DFT results

formula; symmetry; functional; total magnetic moment per atom [μ_B/atom]
F2 Rb1; #139; PBE0; 0.0
Mn4FeCo7Si4; P-43m; DFT (r2SCAN); 1.2
vacancy-ordered double perovskite rubidium hexachlorotellurate; #225; DFT-PBE; 0.0
Bi2 Cd1 Eu1; #139; DFT (r2SCAN); 0.0
TlIrCl6; F-43m; DFT (r2SCAN); 0.2
B10 N2 Ti7; #166; DFT-PBE; 0.0
Ce2 N1 Sc2 Si2; #139; DFT-PBE; 0.4
magnesium metasilicate perovskite; -; r2SCAN0; 0.0